Simulation summary

WTi3Mo2C6 in C2/m was studied in r2SCAN, where its volume per atom equals 10.2 Å³ per atom.
Within rev-vdW-DF2, a sheet of WMoTe4 in Cmm2 (1 layer) is found to have an electron affinity of 3.75 eV.
W2Mo2S5Se3 in Cm was studied in TASK, where its computed largest Eg near the Fermi energy equals 1.011 eV and its computed electronic gap between occupied and empty levels equals 1.011 eV.
Within HSEsol, a (11-20)-oriented La2SbSe surface in R-3m (6.6 Å thick film) (remark: doubtful: it includes the strain energy of another functional's geometry) is found to have a surface energy σ of 1.03 J/m^2.
Ta substituting for Sc (site 1 of 2) in cubic Sc2O3 in Ia-3 (1 in 16) was studied in HSE06 (remark: doubtful), where its net spin magnetic moment per cell equals 2 μB.
Experimentally, BaO (rocksalt, Fm-3m) has a band gap of 4.0 eV. NiAs-type baria was studied in PBEsol0, where its computed largest Eg near the Fermi energy equals 4.474 eV and its computed electronic gap between occupied and empty levels equals 4.474 eV.
Neutral v_Fe in BaFeP in P4/nmm (cell size N_atoms = 24) was studied in r2SCAN, where its DOS within ~0.4 eV of EF equals 0.759 states/eV per atom.
Within r2SCAN, a (10-10)-oriented Ba2Au6Ge3 surface in P-62m (6.8 Å thick film) is found to have a WF of 2.98 eV.
Fe_Mn in ZrTi3Mn2 in P4/mmm (on 1 of 8 sublattice sites) was studied in vdW-DF-cx, where its DOS within ~0.4 eV of EF equals 1.128 states/eV per atom.
Within PBEsol, a (100)-oriented Cu2GeSTe2 surface in Imm2 (4.2 Å thick film) is found to have a surface energy σ of 0.34 J/m^2.
Within HSE06, neutral v_Ba in BaNi2Ga2 in Cmcm (30-atom host supercell, chemical potentials taken from the elemental phases) (remark: doubtful: it includes the strain energy of another functional's geometry) is found to have a formation enthalpy of 3.10 eV.
Within PBEsol, Zr substituting for Ba (6-fold site) in Ba3V2O8 in R-3m (16.7% Zr) is found to have a net spin magnetic moment per cell of 2 μB.
Within HSE06, a (100) film of TlCu3Se2 (about 14 Å thick, with Te for the outermost Se) is found to have a computed band-gap energy of 0.00 eV.
Within GAM, Ge2ZnO2BrCl in P-1 is found to have a computed band-gap energy of 2.56 eV.
The (11-20) surface of HfTaNb in P3m1 (4.7 Å film) was studied in PBEsol, where its surface energy σ equals 2.18 J/m^2.
Y2Se3 (diyttrium triselenide) in R-3c was studied in r2SCAN+rVV10 (remark: doubtful: it includes the strain energy of another functional's geometry), where its formation energy equals -2.18 eV atom⁻¹.
Within HISS, the (110) surface of GdPd2In in Fm-3m (4.8 Å film) is found to have a computed band-gap energy of 0.00 eV.
Sn2AsTe in R-3m was studied in WC, where its DOS within ~0.2 eV of EF equals 0.600 states/eV per atom and its mean carrier speed at the Fermi energy equals 6.958 10⁵ m/s.
The (001) surface of rutile-type PdF2 in P42/mnm (6.9 Å film) was studied in r2SCAN, where its surface energy σ equals 0.66 J/m^2.
Ba2SrTiAl2O9 in P-3m1 was studied in OFR2 (remark: doubtful: it includes the strain energy of another functional's geometry), where its formation energy equals -2.87 eV atom⁻¹.
Within HSEsol, a (101)-oriented La4RhPd surface in P4/mcc (7.1 Å thick film) is found to have a computed band-gap energy of 0.00 eV.
An ultrathin sheet of V2MoSe6 in C2/m (2-layer stack) was studied in HSE06+D3(BJ), where its computed band-gap energy equals 0.00 eV.
Al_Ga (12-fold site) in Zr3IrGa5 in P31m (on 1 of 15 sublattice sites) was studied in rev-vdW-DF2, where its DOS within ~0.4 eV of EF equals 0.431 states/eV per atom.
Ca2CoCuN2 in Pmmm was studied in PBEsol, where its DOS within ~0.4 eV of EF equals 0.434 states/eV per atom and its maximum spin magnetic moment on a single atom equals 0.807 μB.